Simulation summary

We ran r2SCAN molecular dynamics on the recoil ejection of AlF(OH) from the surface of rearranged form of amorphous Al2O3 with OH, then modified (added HF: 0.9 per nm²) (kick along the outward normal to the group AlF(OH) as a whole, which has 2 Al-O bonds to the surface and whose Al lies 2.05 Å below the highest atom, 1.11 nm² cell at 0 K, one trajectory after a recoil of 16.22 eV) (remark: a learned potential made the glass) and found that its rise in potential energy 68.78 fs into the simulation is 10.13 eV, its rise in potential energy 85.72 fs into the simulation is 11.11 eV and its rise in potential energy 103.72 fs into the simulation is 11.27 eV.
We ran r2SCAN molecular dynamics on one impact of a neutral 25 eV Ar atom on p(2×2)-reconstructed clean Ge(100) with buckled dimers (normally incident on a substrate at 0 K, aimed 0.1 Å off the outermost germanium atom, along a line 0.10 Å from top-layer germanium and 1.87 Å from germanium 1.6 Å beneath the top, depths from the outermost substrate atom, negative on the vacuum side) (remark: one trajectory, not a mean) and found that its rise in potential energy 54.9 fs into the simulation is 2.32 eV, its rise in potential energy 74.8 fs into the simulation is 10.32 eV, its rise in potential energy 116.4 fs into the simulation is 10.24 eV and its rise in potential energy 494.4 fs into the simulation is 10.36 eV.
We ran r2SCAN molecular dynamics on one impact of a neutral 25 eV Ar atom on unhydroxylated α-quartz SiO2(0001) terminated by siloxane bridges (target at 0 K, bombarded at normal incidence, line of incidence 1.66 Å from O in the surface plane and 1.59 Å from O 0.2 Å beneath it, depth zero at the highest host atom, negative on the vacuum side) (remark: one trajectory, not a mean) and found that its rise in potential energy 35.6 fs into the simulation is 7.42 eV, its rise in potential energy 44.5 fs into the simulation is 8.87 eV, its rise in potential energy 91 fs into the simulation is 13.92 eV, its rise in potential energy 222.3 fs into the simulation is 10.70 eV, its rise in potential energy 348.3 fs into the simulation is 7.21 eV and its rise in potential energy 516.3 fs into the simulation is 5.49 eV.
We ran r2SCAN molecular dynamics on the recoil ejection of SiBr from the surface of Si(111), with one H on each top Si atom, then modified (H replaced by Br: 7.8 per nm²) (kick along the outward normal to the group SiBr as a whole, which has 3 Si-Si bonds to the surface and whose Si lies 2.23 Å below the highest atom, 1.15 nm² cell at 0 K, one trajectory after a recoil of 16.16 eV) and found that its rise in potential energy 9.69 fs into the simulation is 0.82 eV, its rise in potential energy 19.92 fs into the simulation is 2.47 eV, its rise in potential energy 30.5 fs into the simulation is 4.07 eV, its rise in potential energy 41.6 fs into the simulation is 5.27 eV, its rise in potential energy 55.24 fs into the simulation is 6.32 eV and its rise in potential energy 67.69 fs into the simulation is 7.29 eV.
When the recoil ejection of ZnF from the surface of HF-modified (5.2 nm⁻²) reconstructed a-InGaZnO4 surface with OH (E_kick = 10.98 eV away from the surface along its normal, on ZnF as a whole incl. bridging ligands, single run, 3 Zn-O, 1 Zn-F and 1 F-Zn anchoring bonds, Zn 3.80 Å below the topmost atom, 1.16 nm² cell, 0 K) is calculated with r2SCAN molecular dynamics (remark: may be off, as the trajectory didn't conserve energy well; a learned potential made the glass), the rise in potential energy 101.79 fs into the simulation is 5.37 eV, the rise in potential energy 124.11 fs into the simulation is 6.05 eV, the rise in potential energy 148.11 fs into the simulation is 5.74 eV, the rise in potential energy 179.61 fs into the simulation is 6.14 eV, the rise in potential energy 212.39 fs into the simulation is 6.52 eV and the rise in potential energy 263.39 fs into the simulation is 6.45 eV.
When one impact of a neutral 25 eV Ar atom on fluorinated monoclinic HfO2(-111), with 18.3 F per nm², after 4.6 exchanges per nm² of O for 2 F (incident along the normal, on a line that passes 0.85 Å from F 2.1 Å below the top and 1.61 Å from Hf 2.9 Å below the top, slab at 0 K, depths below the host's highest atom, negative above it) is calculated with r2SCAN molecular dynamics (remark: the total energy wasn't well conserved; one trajectory, not a mean), the rise in potential energy 264.6 fs into the simulation is 10.10 eV and the rise in potential energy 306.6 fs into the simulation is 7.83 eV.
We ran r2SCAN molecular dynamics on the recoil ejection of Zr from the surface of bare monoclinic ZrO2(-111) (kick along the outward normal to the Zr atom, which has 6 Zr-O bonds to the surface and lies 0.90 Å below the highest atom, 1.33 nm² cell at 0 K, one trajectory after a recoil of 18.23 eV) and found that its rise in potential energy 8.68 fs into the simulation is 1.75 eV, its rise in potential energy 18.25 fs into the simulation is 4.18 eV, its rise in potential energy 27.19 fs into the simulation is 6.12 eV, its rise in potential energy 39.89 fs into the simulation is 8.40 eV, its rise in potential energy 55.11 fs into the simulation is 10.83 eV and its rise in potential energy 77.9 fs into the simulation is 11.82 eV.
When the recoil ejection of MgF from the surface of MgO(100) with each replaced O exchanged for 2 F, 11.4 per nm², starting from the bare surface (single trajectory, E_recoil = 13.8 eV, whole-group kick of MgF (shared ligands counted) outward along the normal, 4 Mg-F + 1 F-Mg anchoring bonds, Mg depth 0.45 Å below the highest atom, 1.41 nm² cell at 0 K) is calculated with r2SCAN molecular dynamics, the rise in potential energy 60.04 fs into the simulation is 7.69 eV, the rise in potential energy 74.71 fs into the simulation is 8.71 eV, the rise in potential energy 90.9 fs into the simulation is 9.35 eV and the rise in potential energy 110.11 fs into the simulation is 9.69 eV.
We ran r2SCAN molecular dynamics on the recoil ejection of F from the surface of rearranged form of fluorinated wurtzite ZnO(10-10), with F (kick along the outward normal to the F atom, which has 2 F-Zn bonds to the surface and is outermost, 1.34 nm² cell at 0 K, one trajectory after a recoil of 6.042 eV) and found that its rise in potential energy 7.07 fs into the simulation is 1.02 eV, its rise in potential energy 15.2 fs into the simulation is 2.54 eV, its rise in potential energy 23.36 fs into the simulation is 3.53 eV, its rise in potential energy 35.31 fs into the simulation is 4.27 eV and its rise in potential energy 49.54 fs into the simulation is 4.66 eV.
We ran r2SCAN molecular dynamics on one impact of a neutral 25 eV He atom on clean W(100) (target at 0 K, bombarded at normal incidence, line of incidence 1.45 Å from W in the surface plane and 1.35 Å from W 1.5 Å beneath it, depth zero at the highest host atom, negative on the vacuum side) (remark: the total energy wasn't well conserved; one trajectory, not a mean) and found that its rise in potential energy 0.4 fs into the simulation is 0.04 eV, its rise in potential energy 2.2 fs into the simulation is 0.14 eV, its rise in potential energy 4.1 fs into the simulation is 0.40 eV, its rise in potential energy 6 fs into the simulation is 1.00 eV, its rise in potential energy 8 fs into the simulation is 2.89 eV and its rise in potential energy 10 fs into the simulation is 5.19 eV.
When the recoil ejection of Al from the surface of AlN(10-10), with one F on each top Al and one H on each top N (kick along the outward normal to the Al atom, which has 4 Al-N bonds to the surface and lies 2.45 Å below the highest atom, 0.93 nm² cell at 0 K, one trajectory after a recoil of 23.61 eV) is calculated with r2SCAN molecular dynamics, the rise in potential energy 91.17 fs into the simulation is 16.38 eV.
We ran r2SCAN molecular dynamics on the recoil ejection of O from the surface of fluorinated bixbyite In2O3(111), with 10.1 F per nm² (outward normal impulse on the oxygen atom, bound to the surface via 4 indium neighbors and recessed 2.36 Å from the highest atom, recoil energy 8.522 eV, one trajectory in a 1.78 nm² cell at 0 K) and found that its rise in potential energy 66.39 fs into the simulation is 6.98 eV and its rise in potential energy 84.39 fs into the simulation is 7.07 eV.